Computed values

PBEsol predicts that ordered Al₀.₈Ga₀.₂P (space group I-4) has an E_form of -0.5 eV atom⁻¹.
r2SCAN predicts that Zr4ZnC2Bi (space group P-6m2) (+2% biaxial strain in the (10-10) plane) has an atomic volume of 18 Å3/atom.
PBEsol gives La₂InTe (space group R-3m) (C2/m-ordered) a near-Fermi-level density of states (DOS, window half-width ≈ 0.4 eV) of 0.645 states/eV per atom and a relative energy vs. R-3m ordering of 0.003 meV/atom.
HSE06 gives Mg₃Y₄Ag (space group P4/mmm) (-0.5% (110) biaxial strain) a near-Fermi-level density of states (DOS, window half-width ≈ 0.2 eV) of 0.688 states/eV per atom.
PET-OMat-S (machine-learned potential) gives Na₂PdS₂ (space group Cmc2₁) (remark: without LO-TO splitting) a highest Γ-point phonon frequency of 319 cm^-1.
PET-OMat-S (machine-learned potential) gives Ta6NiPt (space group Pm-3) a longitudinal wave velocity of the polycrystalline aggregate of 4.355 km s⁻¹, a shear sound speed (polycrystalline) of 2.233 km s⁻¹ and a Debye temperature from elastic wave velocities of 289.7 K.
PBEsol gives LiNbN₂ (space group R-3m) (remark: doubtful) a hole eff. mass (directional harmonic avg.) of 0.319 mₑ.
HSE06 gives Mg₄SSe₂Te (space group I-42m) a theoretical lowest direct band-gap energy E_dir of 3.381 eV.
LAK predicts that YAgSSe (space group P2₁) (at 8 gigapascals) has an electron effective mass of 0.70 mₑ.
HSE06+D3(BJ) gives C₉H₃I₂NO₂S (space group C2/c) (remark: doubtful) an electron effective mass of 5.11 mₑ.
HSE06 gives Li₂Al₂SiS₆ (space group Cc) a ⟨dNN⟩ (Al site, 4-fold coordination) of 2.281 Å.
OFR2 gives Ir5Co (space group Amm2) (spins parallel) a near-Fermi-level density of states (DOS, window half-width ≈ 0.4 eV) of 1.254 states/eV per atom, a near-EF spin polarization of 1.89 % and a maximum atom-resolved spin moment of 1.465 Bohr magnetons.
SevenNet-l3i5 (machine-learned potential) gives LuFe2CoC (space group P4/mmm) (on the lattice of ScFe2CoC) an elastic stiffness constant C44 of 53.81 GPa, a VRH Poisson's ratio of 0.363, a longitudinal wave velocity of the polycrystalline aggregate of 5.457 km s⁻¹, a shear sound speed (polycrystalline) of 2.530 km s⁻¹ and a Debye temperature from elastic wave velocities of 377.3 K.
r²SCAN+D3(BJ) gives Al2NP (space group R3m) (+1.6% biaxial strain in the (10-10) plane, other dimensions held) a reflectivity at 589 nm of 22.54 %, a real refractive index (589 nm) of 2.806, an extinction coefficient at 589 nm of 0.070, a real refractive index (193 nm) of 2.342 and an extinction coefficient at 193 nm of 2.550.
DD-PBE0 gives HfSiO₄ (space group Cmmm) a theoretical lowest direct band-gap energy E_dir of 4.143 eV.
LDA predicts that MoPtAgAl (space group F-43m) has an atomic volume of 15 Å3/atom.